Relaxed structures from a DFT study of Fe (Im-3m); in tension along [110]

They can include metastable forms, forms that only their symmetry keeps from distorting, and reference structures, such as a clean host or a free molecule. Many lattices were held, and may come from another functional.

The crystal (Fe, net moment 2.1 μB), relaxed in PBEsol with its tensile strain held at 1% and its other strains free:
{"group": "Fmmm", "cell": {"a": 2.775, "b": 3.939, "c": 3.982}, "sites": [["Fe", "4a", 0, 0, 0]]}

The crystal (Fe, net moment 2.1 μB), relaxed in PBEsol with its tensile strain held at 2.5% and its other strains free:
{"group": "Fmmm", "cell": {"a": 2.758, "b": 3.934, "c": 4.041}, "sites": [["Fe", "4a", 0, 0, 0]]}

The crystal (Fe, net moment 2.2 μB), relaxed in PBEsol with its tensile strain held at 5% and its other strains free:
{"group": "Fmmm", "cell": {"a": 2.735, "b": 3.926, "c": 4.14}, "sites": [["Fe", "4a", 0, 0, 0]]}

The crystal (Fe, net moment 2.2 μB), relaxed in PBEsol with its tensile strain held at 7.5% and its other strains free:
{"group": "Fmmm", "cell": {"a": 2.714, "b": 3.922, "c": 4.239}, "sites": [["Fe", "4a", 0, 0, 0]]}

The crystal (Fe, net moment 2.2 μB), relaxed in PBEsol with its tensile strain held at 10% and its other strains free:
{"group": "Fmmm", "cell": {"a": 2.693, "b": 3.922, "c": 4.337}, "sites": [["Fe", "4a", 0, 0, 0]]}

The crystal (Fe, net moment 2.3 μB), relaxed in PBEsol with its tensile strain held at 12.5% and its other strains free:
{"group": "Fmmm", "cell": {"a": 2.673, "b": 3.927, "c": 4.436}, "sites": [["Fe", "4a", 0, 0, 0]]}

The crystal (Fe, net moment 2.3 μB), relaxed in PBEsol with its tensile strain held at 15% and its other strains free:
{"group": "Fmmm", "cell": {"a": 2.652, "b": 3.937, "c": 4.534}, "sites": [["Fe", "4a", 0, 0, 0]]}

The crystal (Fe, net moment 2.4 μB), relaxed in PBEsol with its tensile strain held at 17.5% and its other strains free:
{"group": "Fmmm", "cell": {"a": 2.632, "b": 3.951, "c": 4.633}, "sites": [["Fe", "4a", 0, 0, 0]]}

The crystal (Fe, net moment 2.4 μB), relaxed in PBEsol with its tensile strain held at 20% and its other strains free:
{"group": "Fmmm", "cell": {"a": 2.611, "b": 3.97, "c": 4.731}, "sites": [["Fe", "4a", 0, 0, 0]]}

The crystal (Fe, net moment 2.4 μB), relaxed in PBEsol with its tensile strain held at 22.5% and its other strains free:
{"group": "Fmmm", "cell": {"a": 2.59, "b": 3.982, "c": 4.83}, "sites": [["Fe", "4a", 0, 0, 0]]}

The crystal (Fe, net moment 2.5 μB), relaxed in PBEsol with its tensile strain held at 25% and its other strains free:
{"group": "Fmmm", "cell": {"a": 2.575, "b": 3.989, "c": 4.929}, "sites": [["Fe", "4a", 0, 0, 0]]}

The crystal (Fe, net moment 2.5 μB), relaxed in PBEsol with its tensile strain held at 27.5% and its other strains free:
{"group": "Fmmm", "cell": {"a": 2.566, "b": 3.994, "c": 5.027}, "sites": [["Fe", "4a", 0, 0, 0]]}

The crystal (Fe, net moment 2.5 μB), relaxed in PBEsol with its tensile strain held at 30% and its other strains free:
{"group": "Fmmm", "cell": {"a": 2.554, "b": 4.003, "c": 5.126}, "sites": [["Fe", "4a", 0, 0, 0]]}

The crystal (Fe, net moment 2.5 μB), relaxed in PBEsol with its tensile strain held at 35% and its other strains free:
{"group": "Fmmm", "cell": {"a": 2.533, "b": 4.016, "c": 5.323}, "sites": [["Fe", "4a", 0, 0, 0]]}

The crystal (Fe, net moment 2.5 μB), relaxed in PBEsol with its tensile strain held at 37.5% and its other strains free:
{"group": "Fmmm", "cell": {"a": 2.525, "b": 4.021, "c": 5.421}, "sites": [["Fe", "4a", 0, 0, 0]]}

The crystal (Fe, net moment 2.5 μB), relaxed in PBEsol with its tensile strain held at 40% and its other strains free:
{"group": "Fmmm", "cell": {"a": 2.518, "b": 4.024, "c": 5.52}, "sites": [["Fe", "4a", 0, 0, 0]]}

The crystal (Fe, net moment 2.5 μB), relaxed in PBEsol with its tensile strain held at 32.5% and its other strains free:
{"group": "Fmmm", "cell": {"a": 2.543, "b": 4.01, "c": 5.224}, "sites": [["Fe", "4a", 0, 0, 0]]}

The crystal (Fe, net moment 2.6 μB), relaxed in r2SCAN with its tensile strain held at 1% and its other strains free:
{"group": "Fmmm", "cell": {"a": 2.842, "b": 4.053, "c": 4.089}, "sites": [["Fe", "4a", 0, 0, 0]]}

The crystal (Fe, net moment 2.7 μB), relaxed in r2SCAN with its tensile strain held at 2.5% and its other strains free:
{"group": "Fmmm", "cell": {"a": 2.811, "b": 4.064, "c": 4.149}, "sites": [["Fe", "4a", 0, 0, 0]]}

The crystal (Fe, net moment 2.7 μB), relaxed in r2SCAN with its tensile strain held at 5% and its other strains free:
{"group": "Fmmm", "cell": {"a": 2.738, "b": 4.11, "c": 4.251}, "sites": [["Fe", "4a", 0, 0, 0]]}

The crystal (Fe, net moment 2.7 μB), relaxed in r2SCAN with its tensile strain held at 7.5% and its other strains free:
{"group": "Fmmm", "cell": {"a": 2.707, "b": 4.124, "c": 4.352}, "sites": [["Fe", "4a", 0, 0, 0]]}

The crystal (Fe, net moment 2.7 μB), relaxed in r2SCAN with its tensile strain held at 10% and its other strains free:
{"group": "Fmmm", "cell": {"a": 2.686, "b": 4.13, "c": 4.453}, "sites": [["Fe", "4a", 0, 0, 0]]}

The crystal (Fe, net moment 2.7 μB), relaxed in r2SCAN with its tensile strain held at 12.5% and its other strains free:
{"group": "Fmmm", "cell": {"a": 2.67, "b": 4.136, "c": 4.554}, "sites": [["Fe", "4a", 0, 0, 0]]}

The crystal (Fe, net moment 2.8 μB), relaxed in r2SCAN with its tensile strain held at 15% and its other strains free:
{"group": "Fmmm", "cell": {"a": 2.66, "b": 4.138, "c": 4.655}, "sites": [["Fe", "4a", 0, 0, 0]]}

The crystal (Fe, net moment 2.8 μB), relaxed in r2SCAN with its tensile strain held at 17.5% and its other strains free:
{"group": "Fmmm", "cell": {"a": 2.649, "b": 4.141, "c": 4.757}, "sites": [["Fe", "4a", 0, 0, 0]]}

The crystal (Fe, net moment 2.8 μB), relaxed in r2SCAN with its tensile strain held at 20% and its other strains free:
{"group": "Fmmm", "cell": {"a": 2.641, "b": 4.138, "c": 4.858}, "sites": [["Fe", "4a", 0, 0, 0]]}

The crystal (Fe, net moment 2.8 μB), relaxed in r2SCAN with its tensile strain held at 22.5% and its other strains free:
{"group": "Fmmm", "cell": {"a": 2.635, "b": 4.136, "c": 4.959}, "sites": [["Fe", "4a", 0, 0, 0]]}

The crystal (Fe, net moment 2.8 μB), relaxed in r2SCAN with its tensile strain held at 25% and its other strains free:
{"group": "Fmmm", "cell": {"a": 2.631, "b": 4.13, "c": 5.06}, "sites": [["Fe", "4a", 0, 0, 0]]}

The crystal (Fe, net moment 2.8 μB), relaxed in r2SCAN with its tensile strain held at 27.5% and its other strains free:
{"group": "Fmmm", "cell": {"a": 2.633, "b": 4.115, "c": 5.161}, "sites": [["Fe", "4a", 0, 0, 0]]}

The crystal (Fe, net moment 2.8 μB), relaxed in r2SCAN with its tensile strain held at 30% and its other strains free:
{"group": "Fmmm", "cell": {"a": 2.638, "b": 4.095, "c": 5.263}, "sites": [["Fe", "4a", 0, 0, 0]]}

The crystal (Fe, net moment 2.9 μB), relaxed in r2SCAN with its tensile strain held at 35% and its other strains free:
{"group": "Fmmm", "cell": {"a": 2.625, "b": 4.102, "c": 5.465}, "sites": [["Fe", "4a", 0, 0, 0]]}

The crystal (Fe, net moment 2.9 μB), relaxed in r2SCAN with its tensile strain held at 37.5% and its other strains free:
{"group": "Fmmm", "cell": {"a": 2.618, "b": 4.103, "c": 5.566}, "sites": [["Fe", "4a", 0, 0, 0]]}

The crystal (Fe, net moment 2.8 μB), relaxed in r2SCAN with its tensile strain held at 32.5% and its other strains free:
{"group": "Fmmm", "cell": {"a": 2.629, "b": 4.103, "c": 5.364}, "sites": [["Fe", "4a", 0, 0, 0]]}

The crystal (Fe, net moment 2.2 μB), relaxed in RPBE with its tensile strain held at 1% and its other strains free:
{"group": "Fmmm", "cell": {"a": 2.849, "b": 4.038, "c": 4.086}, "sites": [["Fe", "4a", 0, 0, 0]]}

The crystal (Fe, net moment 2.3 μB), relaxed in RPBE with its tensile strain held at 2.5% and its other strains free:
{"group": "Fmmm", "cell": {"a": 2.834, "b": 4.028, "c": 4.147}, "sites": [["Fe", "4a", 0, 0, 0]]}

The crystal (Fe, net moment 2.3 μB), relaxed in RPBE with its tensile strain held at 5% and its other strains free:
{"group": "Fmmm", "cell": {"a": 2.812, "b": 4.024, "c": 4.248}, "sites": [["Fe", "4a", 0, 0, 0]]}

The crystal (Fe, net moment 2.4 μB), relaxed in RPBE with its tensile strain held at 7.5% and its other strains free:
{"group": "Fmmm", "cell": {"a": 2.79, "b": 4.037, "c": 4.349}, "sites": [["Fe", "4a", 0, 0, 0]]}

The crystal (Fe, net moment 2.5 μB), relaxed in RPBE with its tensile strain held at 10% and its other strains free:
{"group": "Fmmm", "cell": {"a": 2.767, "b": 4.059, "c": 4.45}, "sites": [["Fe", "4a", 0, 0, 0]]}

The crystal (Fe, net moment 2.5 μB), relaxed in RPBE with its tensile strain held at 12.5% and its other strains free:
{"group": "Fmmm", "cell": {"a": 2.74, "b": 4.091, "c": 4.551}, "sites": [["Fe", "4a", 0, 0, 0]]}

The crystal (Fe, net moment 2.6 μB), relaxed in RPBE with its tensile strain held at 15% and its other strains free:
{"group": "Fmmm", "cell": {"a": 2.715, "b": 4.111, "c": 4.652}, "sites": [["Fe", "4a", 0, 0, 0]]}

The crystal (Fe, net moment 2.6 μB), relaxed in RPBE with its tensile strain held at 17.5% and its other strains free:
{"group": "Fmmm", "cell": {"a": 2.698, "b": 4.119, "c": 4.753}, "sites": [["Fe", "4a", 0, 0, 0]]}

The crystal (Fe, net moment 2.6 μB), relaxed in RPBE with its tensile strain held at 20% and its other strains free:
{"group": "Fmmm", "cell": {"a": 2.68, "b": 4.13, "c": 4.855}, "sites": [["Fe", "4a", 0, 0, 0]]}

The crystal (Fe, net moment 2.6 μB), relaxed in RPBE with its tensile strain held at 22.5% and its other strains free:
{"group": "Fmmm", "cell": {"a": 2.676, "b": 4.124, "c": 4.956}, "sites": [["Fe", "4a", 0, 0, 0]]}

The crystal (Fe, net moment 2.7 μB), relaxed in RPBE with its tensile strain held at 25% and its other strains free:
{"group": "Fmmm", "cell": {"a": 2.661, "b": 4.14, "c": 5.057}, "sites": [["Fe", "4a", 0, 0, 0]]}

The crystal (Fe, net moment 2.7 μB), relaxed in RPBE with its tensile strain held at 27.5% and its other strains free:
{"group": "Fmmm", "cell": {"a": 2.651, "b": 4.142, "c": 5.158}, "sites": [["Fe", "4a", 0, 0, 0]]}

The crystal (Fe, net moment 2.7 μB), relaxed in RPBE with its tensile strain held at 30% and its other strains free:
{"group": "Fmmm", "cell": {"a": 2.64, "b": 4.149, "c": 5.259}, "sites": [["Fe", "4a", 0, 0, 0]]}

The crystal (Fe, net moment 2.7 μB), relaxed in RPBE with its tensile strain held at 35% and its other strains free:
{"group": "Fmmm", "cell": {"a": 2.624, "b": 4.152, "c": 5.461}, "sites": [["Fe", "4a", 0, 0, 0]]}

The crystal (Fe, net moment 2.7 μB), relaxed in RPBE with its tensile strain held at 37.5% and its other strains free:
{"group": "Fmmm", "cell": {"a": 2.617, "b": 4.155, "c": 5.563}, "sites": [["Fe", "4a", 0, 0, 0]]}

The crystal (Fe, net moment 2.7 μB), relaxed in RPBE with its tensile strain held at 40% and its other strains free:
{"group": "Fmmm", "cell": {"a": 2.61, "b": 4.159, "c": 5.664}, "sites": [["Fe", "4a", 0, 0, 0]]}

The crystal (Fe, net moment 2.7 μB), relaxed in RPBE with its tensile strain held at 32.5% and its other strains free:
{"group": "Fmmm", "cell": {"a": 2.634, "b": 4.147, "c": 5.36}, "sites": [["Fe", "4a", 0, 0, 0]]}
